At the scalar-relativistic r2SCAN level, the He + Ca system (two neutral atoms in free space) (lowest electronic state found, relative to the separate atoms) (remark: not checked against measurements) shows a pair potential V(r) at r = 0.6 Å of 81.58 eV, a pair potential V(r) at r = 0.7 Å of 53.27 eV, a pair potential V(r) at r = 0.8 Å of 36.65 eV, a pair potential V(r) at r = 0.9 Å of 25.76 eV, a pair potential V(r) at r = 1 Å of 18.11 eV and a pair potential V(r) at r = 1.1 Å of 12.63 eV. At the scalar-relativistic LDA level, an isolated pair of neutral P and La atoms (lowest electronic state found, relative to the separate atoms) (remark: not checked against measurements) shows a pair potential V(r) at r = 0.6 Å of 855.7 eV, a pair potential V(r) at r = 0.7 Å of 511.1 eV, a pair potential V(r) at r = 0.8 Å of 324.4 eV, a pair potential V(r) at r = 0.9 Å of 219.4 eV, a pair potential V(r) at r = 1 Å of 150.3 eV and a pair potential V(r) at r = 1.1 Å of 101.6 eV. At the scalar-relativistic ωB97M-V level, the Se + In system (two neutral atoms in free space) (lowest electronic state found, relative to the separate atoms) (remark: not checked against measurements) shows a pair potential V(r) at r = 0.8 Å of 499.5 eV, a pair potential V(r) at r = 0.9 Å of 304.8 eV, a pair potential V(r) at r = 1 Å of 187.4 eV, a pair potential V(r) at r = 1.1 Å of 117.5 eV, a pair potential V(r) at r = 1.2 Å of 74.98 eV and a pair potential V(r) at r = 1.3 Å of 48.25 eV. At the scalar-relativistic r2SCAN level, the Xe + Au system (two neutral atoms in free space) (lowest electronic state found, relative to the separate atoms) (remark: not checked against measurements) shows a pair potential V(r) at r = 2.6 Å of 0.019 eV and a pair potential V(r) at r = 2.8 Å of -0.113 eV. According to scalar-relativistic PBE0, an isolated O⁰–O⁰ atom pair (lowest electronic state found, relative to the separate atoms) (remark: not checked against measurements) has a pair potential V(r) at r = 0.3 Å of 686.3 eV, a pair potential V(r) at r = 0.35 Å of 479.1 eV, a pair potential V(r) at r = 0.4 Å of 334.5 eV, a pair potential V(r) at r = 0.45 Å of 233.4 eV, a pair potential V(r) at r = 0.5 Å of 163.2 eV and a pair potential V(r) at r = 0.6 Å of 79.17 eV. According to scalar-relativistic r2SCAN, the Ne + Lu system (two neutral atoms in free space) (lowest electronic state found, relative to the separate atoms) (remark: not checked against measurements) has a pair potential V(r) at r = 2 Å of 1.103 eV, a pair potential V(r) at r = 2.2 Å of 0.600 eV, a pair potential V(r) at r = 2.4 Å of 0.362 eV, a pair potential V(r) at r = 2.6 Å of 0.214 eV, a pair potential V(r) at r = 2.8 Å of 0.128 eV and a pair potential V(r) at r = 3 Å of 0.075 eV. According to scalar-relativistic PBE0, the Ne + Rb system (two neutral atoms in free space) (lowest electronic state found, relative to the separate atoms) (remark: not checked against measurements) has a pair potential V(r) at r = 1.1 Å of 46.30 eV, a pair potential V(r) at r = 1.2 Å of 32.70 eV, a pair potential V(r) at r = 1.3 Å of 23.26 eV, a pair potential V(r) at r = 1.4 Å of 16.44 eV, a pair potential V(r) at r = 1.5 Å of 11.51 eV and a pair potential V(r) at r = 1.6 Å of 7.978 eV. According to scalar-relativistic LDA, the Li + Ir system (two neutral atoms in free space) (lowest electronic state found, relative to the separate atoms) (remark: not checked against measurements) has a pair potential V(r) at r = 0.125 Å of 9560.5 eV, a pair potential V(r) at r = 0.15 Å of 6793.4 eV, a pair potential V(r) at r = 0.2 Å of 3746.5 eV, a pair potential V(r) at r = 0.25 Å of 2280.5 eV, a pair potential V(r) at r = 0.3 Å of 1492.2 eV and a pair potential V(r) at r = 0.35 Å of 1019.1 eV. According to scalar-relativistic r2SCAN, the V + In system (two neutral atoms in free space) (lowest electronic state found, relative to the separate atoms) (remark: not checked against measurements) has a pair potential V(r) at r = 0.25 Å of 11466.3 eV, a pair potential V(r) at r = 0.3 Å of 7400.4 eV, a pair potential V(r) at r = 0.35 Å of 4981.9 eV, a pair potential V(r) at r = 0.4 Å of 3484.3 eV, a pair potential V(r) at r = 0.45 Å of 2516.5 eV and a pair potential V(r) at r = 0.5 Å of 1868.6 eV. At the scalar-relativistic ωB97M-V level, the Mg + Tl system (two neutral atoms in free space) (lowest electronic state found, relative to the separate atoms) (remark: not checked against measurements; lacks spin-orbit coupling, which matters here) shows a pair potential V(r) at r = 2.6 Å of 0.032 eV and a pair potential V(r) at r = 2.8 Å of -0.171 eV. At the scalar-relativistic Hartree-Fock level, the Cl + Ru system (two neutral atoms in free space) (lowest electronic state found, relative to the separate atoms) (remark: not checked against measurements) shows a pair potential V(r) at r = 0.6 Å of 784.5 eV, a pair potential V(r) at r = 0.7 Å of 478.0 eV, a pair potential V(r) at r = 0.8 Å of 296.0 eV, a pair potential V(r) at r = 0.9 Å of 179.7 eV, a pair potential V(r) at r = 1 Å of 110.5 eV and a pair potential V(r) at r = 1.1 Å of 69.53 eV. According to scalar-relativistic MP2, an isolated pair of neutral B and Cl atoms (lowest electronic state found, relative to the separate atoms) (remark: not checked against measurements) has a pair potential V(r) at r = 0.3 Å of 923.4 eV, a pair potential V(r) at r = 0.35 Å of 642.1 eV, a pair potential V(r) at r = 0.4 Å of 458.4 eV, a pair potential V(r) at r = 0.45 Å of 336.3 eV, a pair potential V(r) at r = 0.5 Å of 253.6 eV and a pair potential V(r) at r = 0.6 Å of 155.9 eV. At the scalar-relativistic PBE0 level, the K + Ti system (two neutral atoms in free space) (lowest electronic state found, relative to the separate atoms) (remark: not checked against measurements) shows a pair potential V(r) at r = 0.5 Å of 885.9 eV, a pair potential V(r) at r = 0.6 Å of 530.2 eV, a pair potential V(r) at r = 0.7 Å of 323.5 eV, a pair potential V(r) at r = 0.8 Å of 195.5 eV, a pair potential V(r) at r = 0.9 Å of 123.3 eV and a pair potential V(r) at r = 1 Å of 82.94 eV. According to scalar-relativistic ωB97M-V, the Pd + Ag system (two neutral atoms in free space) (lowest electronic state found, relative to the separate atoms) (remark: not checked against measurements) has a pair potential V(r) at r = 0.35 Å of 8489.5 eV, a pair potential V(r) at r = 0.4 Å of 5824.4 eV, a pair potential V(r) at r = 0.45 Å of 4174.3 eV, a pair potential V(r) at r = 0.5 Å of 3092.2 eV, a pair potential V(r) at r = 0.6 Å of 1764.5 eV and a pair potential V(r) at r = 0.7 Å of 1008.8 eV. At the scalar-relativistic ωB97M-V level, an isolated pair of neutral Sc and In atoms (lowest electronic state found, relative to the separate atoms) (remark: not checked against measurements; the basis may hold a barely bound electron too tightly) shows a pair potential V(r) at r = 0.25 Å of 10575.9 eV. According to scalar-relativistic MP2, the C + Kr system (two neutral atoms in free space) (lowest electronic state found, relative to the separate atoms) (remark: not checked against measurements) has a pair potential V(r) at r = 0.4 Å of 910.4 eV, a pair potential V(r) at r = 0.45 Å of 659.0 eV, a pair potential V(r) at r = 0.5 Å of 489.0 eV, a pair potential V(r) at r = 0.6 Å of 288.5 eV, a pair potential V(r) at r = 0.7 Å of 180.6 eV and a pair potential V(r) at r = 0.8 Å of 114.4 eV.